{"compound": "methylated a-SiO2 representing SiOCH, with surface densities of 2.8 nm⁻² for Si-CH3 and 1.4 nm⁻² for OH", "system": "reaction [C4H12NSi]* + Ru(dmbd)(CO)3 → [C4H12NSi]Ru(dmbd)(CO)2* + CO (Ru(dmbd)(CO)3 = tricarbonyl(2,3-dimethylbutadiene)ruthenium) at a full inhibitor layer of bis(dimethylamino)dimethylsilane (bound by SiMe2(NMe2)2 + H* → SiC4H12N* + C2H7N; 0.7 per nm²), 1.45 nm² supercell", "method": "r²SCAN+rVV10", "remark": "an unconfirmed saddle; one patch of a glass that a learned potential made; the slab may have a lower form", "length of the reacting Ru–N bond in the transition-state structure [Å]": 2.83, "length of the reacting Ru–C bond in the transition-state structure [Å]": 2.49}
{"compound": "bare (111) face of platinum", "system": "reaction [C6H7N]* + Ru(tmm)(CO)3 → [C6H7N]Ru(tmm)(CO)2* + CO (Ru(tmm)(CO)3 = tricarbonyl(trimethylenemethane)ruthenium) at a full inhibitor layer of aniline (bound by aniline → aniline*; 1.8 per nm²), 1.67 nm² supercell", "method": "r²SCAN+rVV10", "remark": "a spectator ligand has slipped on or left its metal; an unconfirmed saddle", "length of the reacting Ru–N bond in the transition-state structure [Å]": 2.40, "length of the reacting Ru–C bond in the transition-state structure [Å]": 2.17}